DFT results

| Formula | Symmetry | Method | Average volume per atom [Å³ per atom] |
|---|---|---|---|
| PbNbF<sub>7</sub> | Pa-3, No. 205 | DFT (r2SCAN) | 13 |
| SrLaZnTaO<sub>6</sub> | Pc, No. 7 | hybrid DFT (HSE06) | 13 |
| Ca<sub>2</sub>RuNbO<sub>6</sub> | P2<sub>1</sub>/c, No. 14 | DFT (r2SCAN) | 12 |
| Li2Ag8Pb5Mg5S20 | I-4 | DFT (r2SCAN) | 20 |
| ZnMo2F12 | R-3 | r2SCAN+U+rVV10 | 13 |
| TeSe4 | Cc | r2SCAN+D4 | 33 |
| Na<sub>2</sub>Sn<sub>3</sub>ON<sub>2</sub> | Cm, No. 8 | r2SCAN+rVV10 | 19 |
| Bi<sub>2</sub>HgO<sub>4</sub> | C2/m, No. 12 | r2SCAN+rVV10 | 17 |